We ran HSE06 on a FeRaLiF₆(112̄0) slab in P312, trigonal (8.0-Å-thick slab) and found that its net magnetic moment is 0.56 μB/atom.
When a film, in (110) orientation, of Ir₂Sc₃Mg (around 9 Å in thickness, indices relative to the ordered structure's axes, outermost Ir exchanged for Rh) is calculated with PBEsol, the mean distance to the nearest neighbour is 2.716 Å, the height between the outermost atoms is 6.870 Å and the distance from a replaced site to the nearest atom of the rest of the film is 2.598 Å.
We ran r2SCAN on V substituting for W in Rh2WO6 in P42/mnm (1 in 4) (remark: doubtful) and found that its substitution energy is 0.07 eV.
We ran PBEsol on Mn on the Cd site (Mn_Cd) in SnCdCu₂Te₄ in I4̄2m, tetragonal (substituted fraction x = 1/4) (remark: doubtful: the moment doesn't fit the electron count, so bands are partly filled on this k-mesh) and found that its net spin moment of the cell is 4.777 μB and its largest spin moment on one atom is 4.143 μB.
We ran PBEsol+D3(BJ) on a neutral Sb-site vacancy (V_Sb) (next to 4 Ga) in Al₂Ga₃In₃Sb₈ in Cm, monoclinic (48-atom cell, chemical potentials of the pure elements) (remark: doubtful: it includes the strain energy of another functional's geometry) and found that its formation energy is 3.09 eV.
When a sheet of ZrPtSSe3 in Cm (2 layers) is calculated with r2SCAN+D3(BJ), the cleavage energy is 0.38 J/m2.
We ran PBEsol on ZnCdMg₂O₄ in I4̄2m, tetragonal and found that its theoretical band gap is 1.35 eV.
When Co3Ir3Cu2Al6 in Pm is calculated with PBEsol, the formation energy is -0.16 eV/atom.
When TaPt6Al in P4/mmm is calculated with MS-PBEl, the density of states within about 0.4 eV of the Fermi level is 0.306 states/eV per atom.
When the (110) surface of CaLa4Te5 in I4/mmm (12.7 Å film) is calculated with HISS, the work function is 2.85 eV.
We ran PBEsol on SrScAgSSe2 in Cmcm and found that its transverse speed of sound in a polycrystal is 2.441 km/s and its elastic Debye temperature is 288.4 K.
We ran HSE06 on Ga₂Zn₂Pt₂Mg in R3̄m, rhombohedral and found that its density of states within about 0.4 eV of the Fermi level is 0.215 states/eV per atom.
We ran sX-LDA on InRhZrMg in F4̄3m, cubic and found that its theoretical band gap is 0.36 eV.
When a neutral Y-site vacancy (V_Y) in GaNiY in Pnma, orthorhombic (24-atom cell, chemical potentials of the pure elements) is calculated with r2SCAN, the formation energy is 3.38 eV.
We ran N12 on an Ag₂Au₄Pd₅(010) slab in P1̄, triclinic (14.5-Å-thick slab) and found that its work function is 4.72 eV.
When a neutral Pt-on-Bi antisite defect (Pt_Bi) in Pt₅SiBi in P4/mmm, tetragonal (28-atom cell, chemical potentials of the pure elements) is calculated with optB86b-vdW (remark: doubtful: it includes the strain energy of another functional's geometry), the formation energy is 0.12 eV.
We ran PBEsol on an Al₄Fe₅Si(101) slab in P4/mmm, tetragonal (5.5-Å-thick slab) and found that its mean distance to the nearest neighbour is 2.417 Å, its distance between the film's outermost nuclei is 5.315 Å and its shortest distance between two atoms is 2.339 Å.
When a GeS₂(100) slab in Fdd2, orthorhombic (9.2-Å-thick slab) is calculated with r2SCAN, the mean distance to the nearest neighbour is 2.172 Å, the distance between the film's outermost nuclei is 8.741 Å and the shortest distance between two atoms is 2.063 Å.
We ran r2SCAN on Ga₂Co₅Mn in I4/mmm, tetragonal and found that its density of states within about 0.2 eV of the Fermi level is 0.321 states/eV per atom, its spin polarisation near the Fermi level is 23.13 %, its shear modulus (Hill average) is 95.81 GPa, its Young's modulus (Hill average) is 245.9 GPa, its elastic constant C11 is 344.9 GPa and its elastic constant C12 is 74.92 GPa.
When a Zn₄Au₂Zr₃(001) slab in C2/m, monoclinic (7.0-Å-thick slab) is calculated with HSE06 (remark: doubtful: it includes the strain energy of another functional's geometry), the surface energy is 1.41 J/m2.
When a MoCuO₄-III(001) slab (5.8-Å-thick slab) is calculated with r2SCAN (remark: not the ground state), the electron affinity is 6.55 eV.
When Hg substituting for Al (5-fold site) in Al2SiO5 in Pnnm (1 in 8) is calculated with r2SCAN, the net spin moment of the cell is 1 μB and the largest spin moment on one atom is 0.282 μB.
When a film, in (101̄0) orientation, of SnSc₂MgO₆ (≈9-Å-thick layer, indices in the ordered crystal's lattice basis) is calculated with HISS, the electron affinity is 3.50 eV.
We ran r2SCAN on Sn on the Bi site (Sn_Bi) in a sheet of SiBiTe₃ (dopant: Sn, 25%) and found that its height between the outermost atoms is 4.000 Å, its mean distance from the doped site to its 6 nearest neighbours is 3.112 Å and its change in area per atom is -1.056 %.
We ran MVS on a film, in (001) orientation, of Cr₂CoTe₄ (around 12 Å in thickness, indices relative to the ordered structure's axes, outermost Te exchanged for Se) and found that its density of states within about 0.2 eV of the Fermi level is 0.415 states/eV per atom, its spin polarisation near the Fermi level is 76.12 % and its largest spin moment on one atom is 3.539 μB.
When ZnCdTe₂ in Pmc2₁, orthorhombic is calculated with PET-OMAD-S (machine-learned potential), the formation energy is -0.38 eV/atom.
We ran PBEsol on the (111) surface of RhIn2 in Fm-3m (3.6 Å film) and found that its surface energy is 0.96 J/m2.
We ran r2SCAN on the (010) surface of SrHOBr in C2/m (4.2 Å film) and found that its theoretical band gap is 4.94 eV.
We ran r2SCAN on a neutral Ge-on-Si antisite defect (Ge_Si) in SnGeSi₂O₈ in P4̄, tetragonal (24-atom cell, chemical potentials of the pure elements) and found that its formation energy is 3.77 eV.
When a two-dimensional (2D) nanosheet of ZrHfSSe₃ in Cm, monoclinic (2 layers thick) is calculated with HSE06+D3 (remark: doubtful), the ionization energy is 6.29 eV.
We ran HSE06 on a neutral Mg-on-Cu antisite defect (Mg_Cu) in ZnCuScMg in F4̄3m, cubic (simulation box of 32 atoms) and found that its density of states within about 0.4 eV of the Fermi level is 0.373 states/eV per atom.
When the (100) surface of CaSbO4 in P-1 (15.4 Å film) is calculated with PBEsol, the ionization energy is 6.63 eV.